DFT results

## Ge dangling bond, two Ge and one Si backbonds, near the SiO2/Si0.25Ge0.75(001) interface with relaxed Si0.25Ge0.75, 0.5 Å into the Si0.25Ge0.75 from interface 2, total charge +1, reaction: Ge-H + H in a bond of the channel → bare Ge + H2
r2SCAN meta-GGA results
remark: one path at one site in one model; the same calculation in HSE06 missed its lab check
E(TS) − E(neutral DB) − E(H2, gas) − E(hole at Si0.25Ge0.75 VBM): 1.32 eV
ΔE of the final state (reference: dangling bond alone at q = 0, free H2, one hole at the Si0.25Ge0.75 VBM): 0.50 eV